Calculated properties

Formula  Space group  Case  Method  Remark  Result
HfTi3O8  P-1  (01-1) surface, ending in TiO over half a plane of O and 2 O, from the bulk band edges  DFT-r2SCAN  -  electron affinity χ 4.83 eV
bixbyite In<sub>2</sub>O<sub>3</sub>  -  silicon-for-indium substitution adjacent to an oxygen interstitial  PBE0  -  binding energy E<sub>b</sub> (positive if bound) for (Si<sub>In</sub>-O<sub>i</sub>) (q = +3) from Si<sub>In</sub> (q = +1) + O<sub>i</sub> (q = +2) 0.26 eV; binding energy E<sub>b</sub> (positive if bound) for (Si<sub>In</sub>-O<sub>i</sub>) (q = +2) from Si<sub>In</sub> (q = +1) + O<sub>i</sub> (q = +1) 0.57 eV; binding energy E<sub>b</sub> (positive if bound) for (Si<sub>In</sub>-O<sub>i</sub>) (q = +1) from Si<sub>In</sub> (q = +1) + O<sub>i</sub> (q = 0) 0.95 eV; binding energy E<sub>b</sub> (positive if bound) for (Si<sub>In</sub>-O<sub>i</sub>) (q = -1) from Si<sub>In</sub> (q = +1) + O<sub>i</sub> (q = -2) 1.43 eV
chalcopyrite MgGeSb<sub>2</sub>  -  germanium monovacancy, in the growth limit that most favours this defect  r2SCAN+rVV10 with HSE06 band edges  further charges may be stable  formation energy (charge +1, Fermi level at VBM) 2.14 eV; formation energy (charge 0, Fermi level at VBM) 1.31 eV; formation energy (charge -1, Fermi level at VBM) 2.26 eV; formation energy (charge -2, Fermi level at VBM) 2.61 eV; formation energy (charge -3, Fermi level at VBM) 3.75 eV; formation energy (charge -4, Fermi level at VBM) 4.97 eV
K3NbSe4  Pnma  F on Se's site, site 8d at 0.17 0.57 0.95  r2SCAN+rVV10 with HSE06 band edges  further charges may be stable  trap level E<sub>t</sub> − E<sub>v</sub> (1+/0) 1.61 eV; trap depth E<sub>c</sub> − E<sub>t</sub> (1+/0) 1.04 eV
6H-Ba<sub>4</sub>Ta<sub>2</sub>O<sub>9</sub>  P6<sub>3</sub>/m  -  DFT-r2SCAN  -  formation enthalpy -3.23 eV atom⁻¹
tetragonal BaTiO3  P4mm  Cu on Ba's site  r2SCAN with HSE06 band edges  By its imaginary polar vibration the perfect crystal would distort at 0 K, and these numbers are for the undistorted form  photoluminescence linewidth at 300 K for recombination of a conduction-band electron with the defect in charge state +1 0.68 eV
PtSi<sub>3</sub>P<sub>2</sub>  P1  -  DFT-r2SCAN  -  d<sub>NN</sub>(Si–P) 2.24 angstrom; NN Si–Si separation 2.35 angstrom; d<sub>NN</sub>(Pt–Si) 2.37 angstrom
(110) YbB<sub>6</sub> surface  Pm-3m  terminated by a half layer of YbB<sub>2</sub> over 2 B  DFT-r2SCAN  -  out-of-plane displacement of outer ytterbium atoms (positive away from the slab centre) -0.43 angstrom; out-of-plane displacement of outer boron atoms (positive away from the slab centre) -0.20 angstrom
HoAu  Pm-3m  (111) surface, ending in Au over Ho and, on the other side, ending in Ho over Au  DFT-r2SCAN  -  surface energy γ̄ (mean of top and bottom surfaces) 1.20 J/m²; average isotropic surface stress (positive = tensile) 1.6 N/m
(0001) NaYbS<sub>2</sub> surface  R-3m  terminated by a half layer of Na over S  DFT-r2SCAN  -  scalar surface stress ½ Tr f (positive if tensile) -0.4 N/m
(100) BaCa<sub>3</sub>Zn<sub>2</sub> surface  P4mm  terminated by a half layer of Ca<sub>2</sub>Zn over BaCaZn  DFT-r2SCAN  -  out-of-plane displacement of outer calcium atoms (positive away from the slab centre) -0.19 angstrom; out-of-plane displacement of outer zinc atoms (positive away from the slab centre) -0.12 angstrom
(011) CaBiVO<sub>5</sub> surface  Pbca  terminated by O over CaV  DFT-r2SCAN  -  out-of-plane displacement of outer oxygen atoms (positive away from the slab centre) 0.19 angstrom
Ga4SiO8  C2/m  Si on Ga's site, site 4i at 0.46 0 0.28  DFT-HSE06  -  trap level E<sub>t</sub> − E<sub>v</sub> (1+/0) 4.55 eV; trap depth E<sub>c</sub> − E<sub>t</sub> (1+/0) 0.04 eV
SrCuTeF  P4/nmm  (101) surface, ending in Sr over CuF, from the bulk band edges  DFT-HSE06  -  VBM depth below vacuum 3.09 eV
(100) La<sub>5</sub>Ir<sub>2</sub> surface  C2/c  terminated by La over Ir  DFT-r2SCAN  -  out-of-plane displacement of outer lanthanum atoms (positive away from the slab centre) -0.14 angstrom
La2Cu2O2TeS  P4mm  O vacancy  r2SCAN with HSE06 band edges  further charges may be stable  300 K emission peak width (FWHM) for capture of a VBM hole by the 0 charge state 0.29 eV
Ba3Zn4Si2  C2/m  (20-1) surface, ending in half a plane of Zn over Zn  DFT-r2SCAN  -  WF 3.16 eV
LaPdAs2  Cmcm  (110) surface, ending in La over As  DFT-r2SCAN  -  out-of-plane displacement of outer lanthanum atoms (positive away from the slab centre) -0.34 angstrom
RhSbSe  P213  Cl on Se's site  DFT-HSE06  further charges may be stable  trap level E<sub>t</sub> − E<sub>v</sub> (1+/0) 1.14 eV; trap depth E<sub>c</sub> − E<sub>t</sub> (1+/0) 0.05 eV
(110) Ag<sub>2</sub>Ga<sub>2</sub>Se<sub>3</sub>S surface  C2  terminated by Ag over Se, from the bulk band edges  DFT-r2SCAN  -  VBM depth below vacuum 5.56 eV
CaCuSb  P63/mmc  Te on Sb's site, in the growth that favours it most  r2SCAN with HSE06 band edges  -  formation energy (charge +1, Fermi level at VBM) 1.51 eV; formation energy (charge 0, Fermi level at VBM) 1.79 eV
(001) double perovskite Ca<sub>2</sub>MgWO<sub>6</sub> surface  -  terminated by 2 O over MgW, from the bulk band edges  DFT-r2SCAN  -  electron affinity χ 3.10 eV
Cu2Sb2Se5  C2/m  -  r2SCAN+rVV10  -  mean atomic volume 24.5 Å³/atom
2H-WSe<sub>2</sub>  P6<sub>3</sub>/mmc  tungsten divacancy  DFT-HSE06  -  binding energy E<sub>b</sub> (positive if bound) for (V<sub>W</sub>-V<sub>W</sub>) (q = 0) from V<sub>W</sub> (q = 0) + V<sub>W</sub> (q = 0) 2.63 eV; binding energy E<sub>b</sub> (positive if bound) for (V<sub>W</sub>-V<sub>W</sub>) (q = -2) from V<sub>W</sub> (q = -1) + V<sub>W</sub> (q = -1) 2.12 eV
SrY<sub>2</sub>O<sub>4</sub>  Fd-3m  strontium antisite on the yttrium site  r2SCAN with HSE06 band edges  further charges may be stable  photoluminescence linewidth at 300 K for recombination of a conduction-band electron with the defect in charge state 0 0.56 eV
SmCu2In  Fm-3m  (110) surface, ending in SmCu2In over SmCu2In  DFT-r2SCAN  -  surface formation energy 1.28 J/m²
BaAu2SnS4  C2221  Ba vacancy, in the growth that favours it most  r2SCAN+rVV10 with HSE06 band edges  -  formation energy (charge 0, Fermi level at VBM) 2.15 eV; formation energy (charge -1, Fermi level at VBM) 2.20 eV; formation energy (charge -2, Fermi level at VBM) 2.40 eV
LiNb<sub>3</sub>O<sub>8</sub>  P2<sub>1</sub>/c  neutral lithium monovacancy, Li-rich  DFT-r2SCAN  -  E<sub>form</sub> 5.82 eV
La<sub>3</sub>FeAlS<sub>7</sub>  P6<sub>3</sub>  sulfur vacancy migration, ion charge: -2, path: the easiest that leads in all three directions  r2SCAN on a learned potential's paths  -  energy barrier for 3D migration 1.18 eV
(01-1) CoNi<sub>7</sub>Si<sub>8</sub> surface  P-1  terminated by Ni over Si, Ni, Si, Si and Ni  DFT-r2SCAN  -  WF 4.82 eV
(10-12) MgZnCoF<sub>6</sub> surface  P-31c  terminated by 2 F over 2 F and ZnCo, from the bulk band edges  r2SCAN+U  -  VBM depth below vacuum 7.78 eV
LiNbO3-type MgSnO<sub>3</sub>  -  oxygen monovacancy  r2SCAN with HSE06 band edges  further charges may be stable  trap level E<sub>t</sub> − E<sub>v</sub> (2+/1+) 2.59 eV; trap depth E<sub>c</sub> − E<sub>t</sub> (2+/1+) 1.56 eV; trap level E<sub>t</sub> − E<sub>v</sub> (1+/0) 2.86 eV; trap depth E<sub>c</sub> − E<sub>t</sub> (1+/0) 1.28 eV